With G0W0 from PBE, we obtain for KV$_{2}$O$_{13}$I$_{3}$ in Ima2, orthorhombic (structure relaxed at the r²SCAN level) a theoretical smallest valence-to-conduction band separation at the same k-point of 3.13 eV.

Calculations on K2PdC2 in P-3m1 (at 300 K) with r2SCAN yield a 90% thermal conductivity accumulation frequency of 403 1/cm.

Calculations on an a-Al$_{0.9}$Si$_{0.1}$O$_{1.33}$N$_{0.15}$ gate dielectric on GaN with r2SCAN (remark: a learned potential made the glass) yield a dielectric film density of 2.936 g/cm3 and an optical dielectric constant of the insulator of 2.798.

With r²SCAN+rVV10, we obtain for UFrS$_{2}$ in P6$_{3}$/mmc, hexagonal a magnetic polarization J of 0.28 T and a spin polarization of the density of states at the Fermi level of 100 %.

With r2SCAN, we obtain for double perovskite OsPr$_{2}$LiO$_{6}$ an Os NQCC (absolute value) of 53.8 MHz and a highest nuclear quadrupole resonance frequency of osmium of 30.1 MHz.

With r²SCAN shifted to the HSE06 gap, we obtain for Cu$_{2}$Ba$_{2}$F$_{7}$ in P-1, triclinic an ideal solar conversion efficiency of a 0.5 micron thick PV cell without phonon-assisted absorption of 4.0 %.

Calculations on Pa$_{2}$CrO$_{7}$ in R-3m, rhombohedral with r2SCAN yield a Curie temp. of 198 K, a magnetic transition temperature (MFA) of 314 K, a Weiss temperature θ$_{W}$ of 314 K, a magnon bandwidth of 106 meV, a spin-wave exchange stiffness D of 121 meV Å² and an A$_{exch}$ of 0.80 pJ/m.

With r²SCAN with HSE06 band edges, we obtain for substitutional Al on the Ti site (AlTi) in Sr$_{2}$TiO$_{9}$P$_{2}$ in Cc, monoclinic (under the most favorable growth conditions for the defect) (remark: further charges may be stable) a defect formation energy at mid-gap of 0.44 eV.

Calculations on Au-197 Mossbauer data on AuLaBa$_{2}$ in P4mm, tetragonal with r2SCAN yield an Au Mössbauer ΔE$_{Q}$ of -0.81 mm/s, an EFG tensor eigenvalue V$_{zz}$ for Au of -7.63 ×10²¹ V/m² and an Au quadrupolar asymmetry parameter η$_{Q}$ of 0.00.

With r2SCAN, we obtain for Co$_{2}$FeHfB in P4/mmm, tetragonal a d(log moment)/d(log volume) of 7.69.

With r2SCAN, we obtain for Ir-193 Mossbauer data on Sn$_{2}$Ir$_{2}$La$_{5}$ in Cmce, orthorhombic an Ir Mössbauer ΔE$_{Q}$ of -5.61 mm/s, an EFG tensor eigenvalue V$_{zz}$ for Ir of -35.2 ×10²¹ V/m² and an Ir quadrupolar asymmetry parameter η$_{Q}$ of 0.44.

With r²SCAN shifted to the HSE06 gap, we obtain for K$_{3}$CaP$_{2}$O$_{8}$ in C2/m, monoclinic a direct-transition absorption coefficient α(589 nm) of 19 per μm.